Simulation summary

compound	space group	experiment	theory	remark	formation energy per atom [eV/atom]
monoclinic Sb4As2TeSe3	Cm	-	r²SCAN+D3(BJ)	-	-0.15
hexagonal Ti4SbN2S	P-6m2	-	DFT (r2SCAN)	-	-1.47
hexagonal Hf2Co3Ge	P63/mmc	-	optPBE-vdW	doubtful: it includes the strain energy of another functional's geometry	-0.50
AgSbS2	P4mm	AgSbS2 (phase not stated): formation enthalpy = -0.267 eV/atom (298 K, EMF)	MS2	doubtful: it includes the strain energy of another functional's geometry	-0.12
rhombohedral Ga2AlB2As5	R3m	-	DFT (PBEsol)	-	-0.03
HgZnSTe	P2	-	PET-MAD-S 1.6+D3(BJ) (machine-learned potential)	-	-0.37
Fe6IrPtAl8	I4/mmm	-	DFT (PBEsol)	-	-0.54
Mg3La4Sc	P4/mmm	-	DFT (PBEsol)	-	-0.04
orthorhombic ordered W0.5Mo0.5	Cmme	-	optB88-vdW	doubtful: it includes the strain energy of another functional's geometry	0.00
HfZr7Au8In4	Amm2	-	DFT (PBEsol)	-	-0.59
InGaS3	P61	-	PET-OMAD-S (machine-learned potential)	-	-0.65
orthorhombic Zr3TiTa4Ge4	Amm2	-	DFT (PBEsol)	-	-0.64
hexagonal Sc2SnN	P63/mmc	-	DFT (PBEsol)	-	-1.42
orthorhombic PtNiCuRu	Imm2	-	DFT (PBEsol)	-	0.13
monoclinic Nb2WSe2S4	Cm	-	rVV10	-	-0.86
hexagonal Zr3PtPd2Al3	P-62m	-	DFT (r2SCAN)	-	-0.91
monoclinic CdHg4Se2S3	C2	-	BEEF-vdW	-	-0.18
Pt2Ni8Ga	C2/m	-	hybrid DFT (HSE06)	doubtful: it includes the strain energy of another functional's geometry	-0.23
orthorhombic ordered Cs0.5K0.5C	Pnma	-	optB86b-vdW	doubtful: it includes the strain energy of another functional's geometry	0.15
Nb3Ti3Ge2Si	P-62m	-	DFT (LDA)	doubtful: it includes the strain energy of another functional's geometry	-0.65
tetragonal ZnTe	P42/mnm	ZnTe (zincblende, F-43m): formation enthalpy = -0.6177 eV/atom (298 K)	DFT (r2SCAN)	-	-0.51
Rb2WClI4Br	I4mm	-	hybrid DFT (HSE06)	doubtful: it includes the strain energy of another functional's geometry	-0.98
monoclinic Ba2ZnNSb	P21/m	-	WC	-	-0.90
tetragonal SrPd2Au4	I4/mmm	-	r²SCAN-L	doubtful: it includes the strain energy of another functional's geometry	-0.44